Within r²SCAN+rVV10, the reaction W(CO)6 → W(CO)5* + CO (neutral ligand's displacement) on hydroxyl-covered α-Al2O3(0001) surface bearing 15.3 bridging OH groups nm⁻² (periodic surface cell, 1.37 nm²) (remark: not checked against measurements) is found to have an adsorption energy before reaction (negative if bound) of -0.45 eV, a reaction energy (from the separated reactants to the separated products) of 0.59 eV, a reaction energy (from the separated reactants to the separated products, at the best site found) of 0.35 eV, a reaction energy (from the separated reactants to the adsorbed products, before desorption) of 0.39 eV and a desorption energy of the gaseous product of 0.20 eV.

Within RPBE//r²SCAN+rVV10, the reaction NH3 → NH2* + H* (dissociative adsorption) on bare β-Ga2O3(010) (periodic surface cell, 1.37 nm²) (remark: not checked against measurements) is found to have an adsorption energy before reaction (negative if bound) of -1.31 eV, a reaction energy (from the separated reactants to the product) of -1.75 eV and a reaction energy (from the separated reactants to the product, at the best site found) of -2.02 eV.